Q: What does rev-vdW-DF2 give for Ag1 Ba1 Ca1 Ir1 N1 (Imma, No. 74)?
A: The average DOS within approximately ±0.4 eV of the Fermi level is 0.390 states/eV per atom.